Computed values

According to PBEsol, rhombohedral lead cadmium tin telluride (Pb₃CdSnTe₅) (space group R3̄m, rhombohedral) (R3m order with 14% unlike pairs) has an energy relative to the R3m order with 29% unlike pairs of 1.433 meV/atom.

According to Stillinger-Weber (force field), rhombohedral mercury zinc telluride (Hg₄Zn₃Te₇) (space group R3m, rhombohedral) (R3m order with 14% unlike pairs) has an energy relative to the R3m order with 29% unlike pairs of 0.046 meV/atom.

At the PBEsol level, rhombohedral Ge₅SSe₃Te (space group R3m, rhombohedral) (R3m order with 21% unlike pairs) shows an energy relative to the R3m order with 29% unlike pairs of -0.036 meV/atom.

At the PBEsol level, In4Al3Sb7 (space group R3m) (R3m order with 43% unlike pairs) shows an energy relative to the R3m order with 29% unlike pairs of -0.799 meV/atom.

At the SevenNet-l3i5 (machine-learned potential) level, rhombohedral In₇P₄As₃ (space group R3m, rhombohedral) (R3m order with 43% unlike pairs) shows an energy relative to the R3m order with 29% unlike pairs of -4.262 meV/atom.